Computed values

| crystal | case | theory | remark | result |
|---|---|---|---|---|
| gaseous Nb(SH)⁻ | quartet, anion of: (sulfanyl)niobium | ωB97X-D3(BJ) | a ground state's spin is unsure | Nb Hirshfeld charge -0.59 e; Hirshfeld charge of the sulfanyl group -0.40 e; Hirshfeld spin population ρ_spin(Nb) 2.91; Hirshfeld spin population on the sulfanyl ligand 0.09 |
| gaseous Nb(OH)2⁺ | triplet, cation of: dihydroxoniobium | ωB97X-D3(BJ) | - | Nb Hirshfeld charge 1.20 e; net charge of each hydroxo group from Hirshfeld population analysis -0.10 e; Hirshfeld spin population ρ_spin(Nb) 2.01; ρ_spin per OH ligand (Hirshfeld) -0.01 |
| gaseous Nb(NtBu)(NEt2)⁺ | doublet, rearranged, cation of: (tert-butylimido)(diethylamido)niobium | ωB97X-D3(BJ) | - | Nb Hirshfeld charge 0.83 e; Hirshfeld spin population ρ_spin(Nb) 1.00 |
| gaseous Nb(O)Me | name: methyloxoniobium | ωB97X-D3(BJ) | - | Nb Hirshfeld charge 0.64 e; O Hirshfeld charge -0.41 e; charge on the methyl ligand from Hirshfeld population analysis -0.22 e; Hirshfeld spin population ρ_spin(Nb) 1.97; Hirshfeld spin population ρ_spin(O) -0.02; Hirshfeld spin population on the methyl ligand 0.05 |
| gaseous NbI2 | name: niobium diiodide | ωB97X-D3(BJ) | - | Nb Hirshfeld charge 0.36 e; Hirshfeld charge per I atom -0.18 e; Hirshfeld spin population ρ_spin(Nb) 2.94; per-atom I Hirshfeld spin population 0.03 |
| gaseous NbF2Cl3⁺ | doublet, cation of: trichlorodifluoroniobium | ωB97X-D3(BJ) | - | Nb Hirshfeld charge 1.02 e; Hirshfeld charge per F atom -0.14 e; least positive Hirshfeld charge at a single Cl center 0.06 e; maximum Hirshfeld atomic charge q_max(Cl) 0.10 e; Hirshfeld spin population ρ_spin(Nb) 0.00; per-atom F Hirshfeld spin population 0.00 |
| gaseous NbCl5(PH3)⁺ | doublet, in loosely held pieces, cation of: pentachloro(phosphine)niobium | ωB97X-D3(BJ) | DFT may falsely share the charge between the ion's pieces | Nb Hirshfeld charge 0.77 e; least positive Hirshfeld charge at a single Cl center -0.10 e; maximum Hirshfeld atomic charge q_max(Cl) -0.03 e; Hirshfeld spin population ρ_spin(Nb) 0.02; minimum Hirshfeld spin population on any Cl atom 0.01; highest Hirshfeld spin population among the chlorine atoms 0.28 |
| gaseous NbH | name: niobium monohydride | ωB97X-D3(BJ) | - | Nb Hirshfeld charge 0.22 e; H Hirshfeld charge -0.22 e; Hirshfeld spin population ρ_spin(Nb) 3.96; Hirshfeld spin population ρ_spin(H) 0.04 |
| gaseous NbFCl2⁺ | doublet, cation of: dichlorofluoroniobium | ωB97X-D3(BJ) | - | Nb Hirshfeld charge 1.08 e; F Hirshfeld charge -0.14 e; Hirshfeld charge per Cl atom 0.03 e; Hirshfeld spin population ρ_spin(Nb) 0.97; Hirshfeld spin population ρ_spin(F) 0.01; per-atom Cl Hirshfeld spin population 0.01 |
| gaseous NbEtCl4⁺ | doublet, cation of: tetrachloro(ethyl)niobium | ωB97X-D3(BJ) | - | Nb Hirshfeld charge 0.81 e; total Hirshfeld charge of the C₂H₅ ligand 0.19 e; Hirshfeld charge per Cl atom 0.00 e; Hirshfeld spin population ρ_spin(Nb) 0.13; spin population (Hirshfeld) of the ethyl fragment 0.74; per-atom Cl Hirshfeld spin population 0.03 |
| gaseous NbMe4⁺ | singlet, cation of: tetramethylniobium | ωB97X-D3(BJ) | - | Nb Hirshfeld charge 1.00 e; q_Hirshfeld per Me ligand 0.00 e |
| gaseous Nb(O)Me3⁻ | doublet, anion of: trimethyloxoniobium | ωB97X-D3(BJ) | - | Nb Hirshfeld charge 0.62 e; O Hirshfeld charge -0.54 e; q_Hirshfeld per Me ligand -0.36 e; Hirshfeld spin population ρ_spin(Nb) 0.85; Hirshfeld spin population ρ_spin(O) 0.00; lowest Hirshfeld spin population among the CH3 ligands 0.03 |
| gaseous NbI | name: niobium monoiodide | ωB97X-D3(BJ) | - | Nb Hirshfeld charge 0.24 e; I Hirshfeld charge -0.24 e; Hirshfeld spin population ρ_spin(Nb) 3.90; Hirshfeld spin population ρ_spin(I) 0.10 |
| gaseous Nb(OH)3 | name: trihydroxoniobium | ωB97X-D3(BJ) | a ground state's spin is unsure | Nb Hirshfeld charge 0.56 e; net charge of each hydroxo group from Hirshfeld population analysis -0.19 e |
| gaseous NbI⁻ | sextet, anion of: niobium monoiodide | ωB97X-D3(BJ) | a ground state's spin is unsure | Nb Hirshfeld charge -0.50 e; I Hirshfeld charge -0.50 e; Hirshfeld spin population ρ_spin(Nb) 4.85; Hirshfeld spin population ρ_spin(I) 0.15 |
| gaseous NbF4Cl⁻ | doublet, anion of: chlorotetrafluoroniobium | ωB97X-D3(BJ) | - | Nb Hirshfeld charge 0.77 e; least positive Hirshfeld charge at a single F center -0.38 e; maximum Hirshfeld atomic charge q_max(F) -0.30 e; Cl Hirshfeld charge -0.44 e; Hirshfeld spin population ρ_spin(Nb) 0.82; minimum Hirshfeld spin population on any F atom 0.00 |
| gaseous Nb(NtBu)H | name: (tert-butylimido)hydridoniobium | ωB97X-D3(BJ) | - | Nb Hirshfeld charge 0.46 e; NtBu Hirshfeld charge -0.26 e; Hirshfeld net atomic charge of the lone H substituent at the central Nb -0.20 e; Hirshfeld spin population ρ_spin(Nb) 2.03; NtBu spin population (Hirshfeld) -0.05; net Hirshfeld spin population at the lone H ligand of the central Nb 0.02 |
| gaseous NbCl5(CO)⁺ | doublet, cation of: carbonylpentachloroniobium | ωB97X-D3(BJ) | - | Nb Hirshfeld charge 0.74 e; least positive Hirshfeld charge at a single Cl center -0.01 e; maximum Hirshfeld atomic charge q_max(Cl) 0.06 e; net Hirshfeld charge on coordinated CO 0.16 e; Hirshfeld spin population ρ_spin(Nb) 0.01; minimum Hirshfeld spin population on any Cl atom 0.00 |
| gaseous NbCl4(NCO) | name: tetrachloro(isocyanato)niobium | ωB97X-D3(BJ) | - | Nb Hirshfeld charge 0.81 e; least positive Hirshfeld charge at a single Cl center -0.20 e; maximum Hirshfeld atomic charge q_max(Cl) -0.13 e; Hirshfeld charge on the isocyanato ligand -0.23 e |
| gaseous Nb(OMe)3⁻ | doublet, anion of: trimethoxoniobium | ωB97X-D3(BJ) | - | Nb Hirshfeld charge 0.16 e; lowest Hirshfeld group charge among the methoxy ligands -0.42 e; highest Hirshfeld charge on a methoxy ligand -0.37 e; Hirshfeld spin population ρ_spin(Nb) 0.93; lowest Hirshfeld spin density on a single methoxy group 0.00; maximum Hirshfeld spin population on a single methoxide ligand 0.07 |
| gaseous NbOCl⁻ | quartet, anion of: chlorooxoniobium | ωB97X-D3(BJ) | - | Nb Hirshfeld charge -0.01 e; O Hirshfeld charge -0.55 e; Cl Hirshfeld charge -0.45 e; Hirshfeld spin population ρ_spin(Nb) 2.95; Hirshfeld spin population ρ_spin(O) -0.01; Hirshfeld spin population ρ_spin(Cl) 0.07 |
| gaseous NbOF⁺ | doublet, cation of: fluorooxoniobium | ωB97X-D3(BJ) | - | Nb Hirshfeld charge 1.46 e; O Hirshfeld charge -0.25 e; F Hirshfeld charge -0.21 e; Hirshfeld spin population ρ_spin(Nb) 0.96; Hirshfeld spin population ρ_spin(O) -0.03; Hirshfeld spin population ρ_spin(F) 0.06 |
| gaseous Nb(NtBu)F⁺ | doublet, cation of: (tert-butylimido)fluoroniobium | ωB97X-D3(BJ) | - | Nb Hirshfeld charge 1.15 e; NtBu Hirshfeld charge 0.05 e; F Hirshfeld charge -0.20 e; Hirshfeld spin population ρ_spin(Nb) 1.02; NtBu spin population (Hirshfeld) -0.03; Hirshfeld spin population ρ_spin(F) 0.01 |
| gaseous Nb(O)Me3 | name: trimethyloxoniobium | ωB97X-D3(BJ) | - | Nb Hirshfeld charge 0.88 e; O Hirshfeld charge -0.40 e; q_Hirshfeld per Me ligand -0.16 e |
| gaseous NbCl4(NHMe)⁺ | doublet, cation of: tetrachloro(methylamido)niobium | ωB97X-D3(BJ) | the ion is at best metastable | Nb Hirshfeld charge 0.82 e; Hirshfeld charge per Cl atom -0.04 e; Hirshfeld charge on the methylamido ligand 0.30 e; Hirshfeld spin population ρ_spin(Nb) 0.01; per-atom Cl Hirshfeld spin population 0.01; Hirshfeld spin population on the methylamido ligand 0.93 |
| gaseous NbCl4 | name: niobium tetrachloride | ωB97X-D3(BJ) | - | Nb Hirshfeld charge 0.67 e; Hirshfeld charge per Cl atom -0.17 e; Hirshfeld spin population ρ_spin(Nb) 0.79; per-atom Cl Hirshfeld spin population 0.05 |
| gaseous Nb(OH)4⁻ | singlet, anion of: tetrahydroxoniobium | ωB97X-D3(BJ) | - | Nb Hirshfeld charge 0.33 e; minimum Hirshfeld fragment charge q(OH) of one hydroxo ligand -0.36 e; maximum Hirshfeld charge among the hydroxo ligands -0.31 e |
| gaseous Nb(NtBu)Cl2 | name: (tert-butylimido)dichloroniobium | ωB97X-D3(BJ) | - | Nb Hirshfeld charge 0.67 e; NtBu Hirshfeld charge -0.18 e; Hirshfeld charge per Cl atom -0.25 e; Hirshfeld spin population ρ_spin(Nb) 0.99; NtBu spin population (Hirshfeld) -0.02; per-atom Cl Hirshfeld spin population 0.01 |
| gaseous Nb(OH)3⁺ | doublet, cation of: trihydroxoniobium | ωB97X-D3(BJ) | - | Nb Hirshfeld charge 1.16 e; net charge of each hydroxo group from Hirshfeld population analysis -0.05 e; Hirshfeld spin population ρ_spin(Nb) 0.98; ρ_spin per OH ligand (Hirshfeld) 0.01 |
| gaseous NbF5(NH3)⁻ | doublet, anion of: amminepentafluoroniobium | ωB97X-D3(BJ) | - | Nb Hirshfeld charge 0.70 e; least positive Hirshfeld charge at a single F center -0.41 e; maximum Hirshfeld atomic charge q_max(F) -0.34 e; q_Hirshfeld(NH3) 0.18 e; Hirshfeld spin population ρ_spin(Nb) 0.82; minimum Hirshfeld spin population on any F atom 0.00 |
| gaseous Nb(OEt)4 | name: tetraethoxoniobium | ωB97X-D3(BJ) | - | Nb Hirshfeld charge 0.82 e; Hirshfeld charge on each ethoxo ligand -0.20 e; Hirshfeld spin population ρ_spin(Nb) 0.80; Hirshfeld spin population on each ethoxo ligand 0.06 |
| gaseous NbH4⁺ | triplet, rearranged, cation of: niobium tetrahydride | ωB97X-D3(BJ) | - | Nb Hirshfeld charge 0.93 e; Hirshfeld charge per H atom 0.01 e; Hirshfeld spin population ρ_spin(Nb) 1.92; per-atom H Hirshfeld spin population 0.02 |